First-principles data

formula & symmetry & case & method & remark & result \\
\hline
gas-phase Ti(CH₃)Cl₃ + AlH₃ ligand-exchange product complex before dissociation into TiH(CH₃)Cl₂ and AlH₂Cl & - & S = 0 & PBE0-D3(BJ)//ωB97X-D3(BJ) & not checked against measurements & relative enthalpy ΔH at 298 K (isolated reactants taken as zero) -97.3 kJ/mol \\
an isolated pair of neutral O and As atoms & - & lowest electronic state found, relative to the separate atoms & scalar-relativistic LDA & not checked against measurements & interatomic potential at 0.45 Å 728.0 eV; interatomic potential at 0.5 Å 531.0 eV; interatomic potential at 0.6 Å 300.3 eV; interatomic potential at 0.7 Å 179.3 eV; interatomic potential at 0.8 Å 106.6 eV; interatomic potential at 0.9 Å 59.80 eV \\
InGaZnO₄ in a low-density amorphous state at 5.53 g/cm³ & - & Ga atom (with a share of the trapped electrons; neighbours O at 1.86, 1.86 and 1.93 Å; nearest metal In at 2.65 Å; 1.8 Å from the defect) at an O vacancy (charge 0; the missing O was bonded to 2 In and 1 Ga; nearest metals Ga at 1.8 Å, In at 1.8 Å, In at 2.7 Å, Ga at 2.9 Å and Zn at 3.3 Å) & r2SCAN ΔSCF & not checked against measurements; a learned potential made the glass & Ga 2p binding energy relative to the average for gallium in the defect-free film -0.68 eV \\
bare Mo(110) & - & MoO2Br2 adsorbed on a full inhibitor layer of (dimethylamino)trimethylsilane (bound by SiMe3(NMe2) → SiC5H14N* + ½ H2; 2.0 per nm²), less one molecule per cell,, 1.54 nm² cell & rev-vdW-DF2//r2SCAN+rVV10 & not checked against measurements & molecular ΔE_ads (negative for binding) -5.32 eV \\
polar o-HfO₂ with 12.5% of the cations replaced by Gd and 3.12% of the O sites left vacant as compensation & - & (111) film, εxx = εyy = -2%, single SQS cell (Hf₂₈Gd₄O₆₂) & PBEsol & not checked against measurements & lattice parameter a 5.203 Å; cell length b 5.037 Å; c-axis lattice parameter 5.100 Å \\
loss of one O atom from adsorbed RuOF to the Ru(0001) surface, leaving RuF* and O*, at a nitrogen precoverage of 5.9 atoms per nm² & - & surface cell area 1.02 nm² & RPBE//rev-vdW-DF2 & - & reaction barrier measured from the adsorbed reactant 0.24 eV; activation energy of the reverse reaction from the separately adsorbed products 0.64 eV; change in transition-state energy from the clean surface, with both energies relative to the gas 0.99 eV \\
low quartz (SiO₂) & - & Ge_Si–Ge_Si pair, charge -1, spin 1/2, about C1 symmetry, nucleus: Si with 4 O at 1.58 to 1.63 Å, 3.2 Å from the atom with the most spin & HSE06 & this charge is never the stable one; the isotropic part lacks core polarization & ²⁹Si isotropic hyperfine coupling constant -20.3 MHz; axial spin-dipolar term b of the ²⁹Si A-tensor (A∥ = a_iso + 2b) -1.04 MHz \\
non-crystalline Al₂O₃ with 7.2 surface OH groups per square nanometer & - & reaction C2H3O2* + H2O → AcOH + OH* at a full inhibitor layer of acetic acid (bound by AcOH + OH* → C2H3O2* + H2O; 5.4 per nm²), 1.11 nm² supercell & HSE06-D3(BJ)//r2SCAN+rVV10 & r2SCAN+rVV10 missed its lab check on layers' densities and losses; a higher saddle may lie on the way; one patch of a glass that a learned potential made; the slab has a lower form; the top comes before the co-reactant splits & ΔE‡ (from the adsorbed state) 1.36 eV; TS energy relative to separated reactants 0.47 eV \\
a-InGaZnO (In:Ga:Zn = 1:1:4) & - & Zn atom (bonded to 5 O; to 4 O without the defect; 2.65 Å from the defect) at interstitial H (charge -1; as a hydroxyl; nearest metals Zn at 2.5 Å, Zn at 2.6 Å, In at 2.7 Å, In at 2.8 Å and Zn at 2.9 Å) & r2SCAN & not checked against measurements; a learned potential made the glass; it may ionize in a larger cell; metals trap two of the electrons, and in HSE06 such forms are almost never as stable as charge +1; without the cell's charged background, about 0.2 eV higher per unit of positive charge; with the core hole its sign may differ & initial-state Zn 1s core-level binding energy shift relative to the Zn average in the defect-free film -0.05 eV; initial-state ΔBE(Zn 1s) vs. the same atom without the defect 0.05 eV \\
F⁻-promoted aqueous Si-Si hydrolysis in Si(SiH₃)F₂-SiH₃ (Si cluster model) & - & 3 additional explicit water molecules, 1 M etchant, associative mechanism & r2SCAN-D4/SMD//B3LYP-D4 & this method missed its lab check & Gibbs free energy of activation ΔG‡ at 25 °C for the greatest climb from the reactants or any previously reached minimum (whether or not on the path) 62.7 kJ/mol; log10 of the reaction rate per bond in 1/s from the Eyring equation at 25 °C with 1 M etchant 1.8 \\
molybdenum rhodium phosphide (MoRhP) & Pnma & relaxed using the r2SCAN functional, b the shortest axis and c the longest & PBEsol + Boltzmann transport with a constant relaxation time & the same calculation in r2SCAN missed its lab check on Hall coefficients for a constant mean free path; the mean Hall coefficient's sign depends on the scattering that is assumed; so anisotropic that a polycrystal's value can lie far from the mean & 295 K ordinary Hall coeff. (low field, B along a, − for electrons, + for holes) 12.2 ×10⁻¹⁰ m³/C; low-field Hall coefficient R0 for H ∥ b at T = 295 K -11.3 ×10⁻¹⁰ m³/C; weak-field ordinary Hall constant at 295 K for a c-axis field (positive if hole-like) 3.01 ×10⁻¹⁰ m³/C; orientationally averaged weak-field ordinary Hall coefficient at 295 K 1.29 ×10⁻¹⁰ m³/C \\
the reaction CH3N(CH3)CH2C(CH3)O* → CH3N(CH3)CHC(CH3)O* + H* on Ni-terminated δ-Ni2Si(100) (axes b < a < c) & - & - & rev-vdW-DF2 & this method missed its lab check & reaction barrier measured from the adsorbed reactant 0.86 eV; apparent activation barrier, referenced to the gas-phase reactant -1.16 eV \\
beta-Ga₂O₃ & C2/m & Cl_O–Be_Ga pair, charge 0, at a 4-fold site of Ga and a 3-fold site of O, Cs symmetry, atom: the defect's Be, with 3 O and 1 Cl as neighbours & r2SCAN & - & largest principal self-force constant with all other atoms frozen 19.2 eV/Å²; intermediate principal value of the onsite force-constant tensor Φii (all other atoms clamped) 15.9 eV/Å²; smallest eigenvalue of the on-site force-constant matrix with all other atoms held fixed 6.94 eV/Å² \\
gaseous Zr(NMe2)2⁺ & - & doublet, cation of: bis(dimethylamido)zirconium & ωB97X-D3(BJ) & - & zero-point energy correction 4.470 eV \\
the gas-phase dissociative ionization e⁻ + MoCpCl(CO)3 → MoCpCl(CO)2 + CO⁺ + 2 e⁻ & - & - & B2GP-PLYP-D3(BJ)//ωB97X-D3(BJ) & not checked against measurements; a ground state's spin is unsure & thermochemical threshold at 0 K 15.36 eV \\
clean (101̄0) surface of GaN & - & reaction Al (adatom) + Ga (top layer) → Al (top layer) + Ga (adatom) (an adatom's exchange into the top layer), 1.32 nm² surface cell & RPBE//r2SCAN+rVV10 & not checked against measurements & activation energy 1.01 eV; reverse activation energy 2.74 eV \\